DFT results

Calculations on a neutral Sc vacancy (next to 3 Se and 3 Te) in ScSbSe2Te [P1] (40-atom cell, from the pure elements) with DFT-LDA (remark: doubtful: it includes the strain energy of another functional's geometry) yield a formation energy of 5.29 eV.
With PET-MAD-S 1.6 (machine-learned potential), we obtain for Nb$_{4}$TiTa$_{4}$ [Fmmm, No. 69] a volume of 18.1 Å³/atom.